First-principles data

According to HSE03, a neutral vacant Si site in Ti2Mn3Si (P6_3/mmc, No. 194) (36-atom cell) has an electronic DOS in a window of about ±0.4 eV centered on the Fermi energy of 0.653 states/eV per atom. According to WC, a Zn-on-Al substitution (next to 4 Co and 4 Ti) in TiTaCo2Al4 (P4mm, No. 99) (25% Zn) has an electronic DOS in a window of about ±0.4 eV centered on the Fermi energy of 0.730 states/eV per atom. According to r2SCAN, Ca2BiSb (R3m, No. 160) has an electronic DOS in a window of about ±0.4 eV centered on the Fermi energy of 0.157 states/eV per atom. According to r2SCAN, Se substituting for Te in Pd2AgTe4 (I41/amd) (1 in 16) has an electronic DOS in a window of about ±0.4 eV centered on the Fermi energy of 0.536 states/eV per atom. According to rev-vdW-DF2, a neutral vacant In site in BaYIn2 (P4/mmm, No. 123) (32-atom cell) has an electronic DOS in a window of about ±0.4 eV centered on the Fermi energy of 0.718 states/eV per atom. At the HSE06 level, a Co-on-As substitution in Cu3AsS4 (P-43m, No. 215) (1 in 4) shows an electronic DOS in a window of about ±0.4 eV centered on the Fermi energy of 0.101 states/eV per atom. According to MS0, Ti2Te3 (R-3, No. 148) has an electronic DOS in a window of about ±0.4 eV centered on the Fermi energy of 0.674 states/eV per atom. According to HISS, Ba3CaSr4Cd8 (R3m, No. 160) has an electronic DOS in a window of about ±0.4 eV centered on the Fermi energy of 0.728 states/eV per atom. At the r2SCAN+D3(BJ) level, a Cd-on-Ga substitution (12-fold site) in YGa3 (R-3m, No. 166) (1 in 36) shows an electronic DOS in a window of about ±0.4 eV centered on the Fermi energy of 0.292 states/eV per atom. At the vdW-DF3-opt2 level, HfTe3 (P2_1/m, No. 11) shows an electronic DOS in a window of about ±0.4 eV centered on the Fermi energy of 0.337 states/eV per atom. At the HSE12 level, HfIn7Bi8 (Imm2) (middle pair) shows an electronic DOS in a window of about ±0.4 eV centered on the Fermi energy of 0.318 states/eV per atom. At the PBEsol level, Ta2NbN3 (P-6) shows an electronic DOS in a window of about ±0.4 eV centered on the Fermi energy of 0.127 states/eV per atom. According to vdW-DF3-opt2, a Zr-on-La substitution in LaAg4Zn (F-43m, No. 216) (1 in 4) has an electronic DOS in a window of about ±0.4 eV centered on the Fermi energy of 0.476 states/eV per atom. At the PBEsol level, a neutral Ni antisite on the Fe site (next to 4 Fe and 8 Ni) in CrFe5Ni6 (C2/m, No. 12) (24-atom cell) (remark: doubtful) shows an electronic DOS in a window of about ±0.4 eV centered on the Fermi energy of 0.979 states/eV per atom, a spin polarization ratio near the Fermi energy of -31.75 %, a total spin moment ms of the cell of 24.85 Bohr magnetons and a maximum site-projected spin moment of 2.543 Bohr magnetons. At the PBEsol level, a Pb-on-Sn substitution in HfZrSn (P4/nmm, No. 129) (1 in 8) shows an electronic DOS in a window of about ±0.4 eV centered on the Fermi energy of 0.775 states/eV per atom. According to HSE06, a neutral In-on-Se antisite in In3Se2 (Fdd2) (30-atom cell) has an electronic DOS in a window of about ±0.4 eV centered on the Fermi energy of 0.227 states/eV per atom. According to PBEsol, a neutral Hf vacancy in a sheet of Hf2ZrTiTe8 (36-atom cell) has an electronic DOS in a window of about ±0.4 eV centered on the Fermi energy of 0.426 states/eV per atom. According to r2SCAN, a neutral vacant Nb site in HfTa2Nb2 (R-3m, No. 166) (35-atom cell) has an electronic DOS in a window of about ±0.4 eV centered on the Fermi energy of 1.185 states/eV per atom. At the PBEsol level, a neutral vacant Mg site (next to 2 Ca, 9 Mg and 1 Pd) in CaMg11Pd (P-1, No. 2) (26-atom cell) shows an electronic DOS in a window of about ±0.4 eV centered on the Fermi energy of 0.501 states/eV per atom. According to PBEsol, a Hf-on-Ti substitution in A15 Ti3Ir (1 in 24) has an electronic DOS in a window of about ±0.4 eV centered on the Fermi energy of 1.294 states/eV per atom. According to HSE06, a Cd-on-Ga substitution (site 2 of 3) in Mg2NiGa8 (Cmmm, No. 65) (1 in 24) has an electronic DOS in a window of about ±0.4 eV centered on the Fermi energy of 0.302 states/eV per atom. According to HSE06, Sr2CaAu (Pnma, No. 62) has an electronic DOS in a window of about ±0.4 eV centered on the Fermi energy of 0.732 states/eV per atom. According to HSE06, a Ti-on-Nb substitution in Ba3FeNb2O9 (P-3m1, No. 164) (1 in 6) has an electronic DOS in a window of about ±0.4 eV centered on the Fermi energy of 0.080 states/eV per atom, a spin polarization ratio near the Fermi energy of -100 %, a total spin moment ms of the cell of 13 Bohr magnetons and a maximum site-projected spin moment of 3.869 Bohr magnetons. At the HSE06 level, a Mo-on-Ti substitution (next to 3 Ni and 11 Ti) in Ti13Ni2 (P-1, No. 2) (3.85% Mo) shows an electronic DOS in a window of about ±0.4 eV centered on the Fermi energy of 0.700 states/eV per atom.